r²SCAN, of the electrons alone, at long wavelengths predicts that cubic MgZrF6 has a RI of 1.399 and a birefringence of 0.000.
r²SCAN, of the electrons alone, at long wavelengths gives Ba2BiScO6 (space group No. 225) a RI of 2.150 and a birefringence of 0.000.
r²SCAN, of the electrons alone, at long wavelengths gives Cs2TlAlF6 (space group No. 225) a RI of 1.580 and a birefringence of 0.000.